DFT results

B2 Co2 Sc1 [Fddd] was studied in HSE06 (remark: doubtful: it includes the strain energy of another functional's geometry), where its E_f equals -0.3 eV atom⁻¹.
Within MS0, ordered Ta0.5Nb0.5Au [P4/mmm] (lattice parameters set to TaNbPd2 values) is found to have a density of states within about 0.2 eV of the Fermi energy of 0.672 states/eV per atom.
Hg3 S1 Se2 [P3m1] (pressurized to 8 GPa) was studied in PBEsol (remark: without LO-TO splitting), where its maximum zone-center phonon frequency (no LO-TO splitting) equals 312 cm⁻¹.
Within r²SCAN+D3(BJ), SrTiO3 (STO) [Imma] is found to have a highest Gamma-point phonon wavenumber of the calculated cell of 846.4 cm⁻¹.
Within PBEsol, Ga1 N7 Sc6 [R-3] is found to have an isotropically averaged refractive index n(λ → ∞) of 3.309.
Within r2SCAN, Al1 F6 Sc1 [Fm-3m] (remark: without LO-TO splitting) is found to have a maximum zone-center phonon frequency (no LO-TO splitting) of 686 cm⁻¹.
Within MACE-MPA-0 (machine-learned potential), Ag1 La1 O1 Se1 [P4/nmm] is found to have an elastic stiffness c44 of 25.47 GPa, a Poisson's ratio (Hill) of 0.300, a longitudinal acoustic velocity (polycrystalline average) of 3.958 km/s, a speed of sound (shear waves, polycrystal) of 2.114 km/s and a Debye characteristic temperature from elastic data of 258.5 K.
Within PET-OMAD-S (machine-learned potential), Al2 As2 Cs2 S1 [C2/m] is found to have a G_VRH of 18.16 GPa, an aggregate Young's modulus Y (VRH) of 44.23 GPa, a Poisson's ratio (Hill) of 0.217, a longitudinal acoustic velocity (polycrystalline average) of 3.482 km/s, a speed of sound (shear waves, polycrystal) of 2.092 km/s and a Debye characteristic temperature from elastic data of 225.1 K.
Au1 In2 Pd3 [Amm2] was studied in LDA (remark: doubtful: it includes the strain energy of another functional's geometry), where its E_f equals -0.4 eV atom⁻¹.
Within PET-OMat-S (machine-learned potential), RuWO5 [I4mm] (remark: without LO-TO splitting) is found to have a maximum zone-center phonon frequency (no LO-TO splitting) of 925 cm⁻¹.
Within optB86b-vdW, Cu1 Ni4 W1 [F-43m] is found to have an E_f of 0.1 eV atom⁻¹.
orthorhombic AgCNS (biaxially strained by -1% in the (001) plane) was studied in M05-2X, where its calculated lowest direct band-gap energy E_dir equals 6.064 eV.
ZnO (zinc(II) oxide) [P3m1] (biaxially strained by +2.4% in the (0001) plane) was studied in Tersoff (force field), where its lowest zone-centre optic mode frequency (negative when imaginary) equals 89.76 cm⁻¹.
Ru4 V3 Zr1 [P4/mmm] was studied in PBEsol (remark: without LO-TO splitting), where its maximum zone-center phonon frequency (no LO-TO splitting) equals 271 cm⁻¹.
stannite Cu2ZnSiTe4 [I-42m] was studied in HSE06 (remark: without LO-TO splitting), where its maximum zone-center phonon frequency (no LO-TO splitting) equals 364 cm⁻¹.
ordered Cs0.5K1.5Se [P-4m2] was studied in PBEsol, where its E_f equals -1.1 eV atom⁻¹.
ordered GaP0.4As0.6 [I-4m2] was studied in PBEsol, where its E_f equals -0.3 eV atom⁻¹.
Within r2SCAN, Cu2 O2 Sr1 [I41/amd] (uniaxial strain ∥ [001]: +1%) (remark: without LO-TO splitting) is found to have a maximum zone-center phonon frequency (no LO-TO splitting) of 606 cm⁻¹.
delafossite CuAlO2 [R-3m] (-3% biaxial strain in the (11-20) plane, other dimensions held) was studied in r2SCAN, where its calculated lowest direct band-gap energy E_dir equals 2.805 eV.
wurtzite CdS [P63mc] (+1% uniaxial strain along [1-100]) was studied in PET-OMat-S (machine-learned potential), where its strain energy per atom equals 0.410 meV/atom and its uniaxial stress (tension positive) equals 0.498 GPa.
Al1 In1 Na2 Se4 [I-4] was studied in rSCAN, where its electron effective mass equals 0.26 m_0.
Within PBEsol+DMFT, Sn2 Ti1 [I4/mcm] is found to have a largest paramagnetic-state d-shell local moment at long times of 0.236 Bohr magnetons, a max. d-shell μ_inst of 1.673 Bohr magnetons and a quasiparticle mass renormalisation of 1.198.
Cd1 Mg1 N2 Rh2 [P4/mmm] was studied in HSE12s, where its elastic stiffness c33 equals 698.2 GPa, its elastic stiffness c44 equals 41.37 GPa, its Poisson's ratio (Hill) equals 0.328, its longitudinal acoustic velocity (polycrystalline average) equals 5.484 km/s, its speed of sound (shear waves, polycrystal) equals 2.778 km/s and its Debye characteristic temperature from elastic data equals 389.8 K.
Within LDA, P2 Ta1 V3 [I4mm] is found to have an atomic volume of 13 A^3/atom.
Within PBEsol+SOC, Be5 Hf1 [P6/mmm] is found to have a density of states within about 0.2 eV of the Fermi energy of 0.252 states/eV per atom.
Al1 B1 N2 [R3m] (uniaxial strain ∥ [0001]: -0.75%) was studied in PBEsol (remark: without LO-TO splitting), where its maximum zone-center phonon frequency (no LO-TO splitting) equals 1165 cm⁻¹.
Within DD-RSH-CAM, Ag2 Cd1 Ge1 S2 Te2 [C2] is found to have a calculated Eg of 1.2 eV.
Within BEEF-vdW, Pb3 S2 Se2 Sn1 [C2/m] is found to have an atomic volume of 29 A^3/atom.
Within MS0, Mn1 Nb5 [P4/mmm] is found to have an atomic volume of 17 A^3/atom.
KNa2Au3P2 [R-3m] was studied in PET-MAD-S 1.6 (machine-learned potential), where its lowest zone-centre optic mode frequency (negative when imaginary) equals 43.13 cm⁻¹.
Within AM05, In1 Ni1 Zr2 [P4/mmm] is found to have an E_f of -0.3 eV atom⁻¹.
Al1 Li1 Se4 Zn2 [I-4] was studied in HSE06 (remark: doubtful: it includes the strain energy of another functional's geometry), where its E_f equals -1.0 eV atom⁻¹.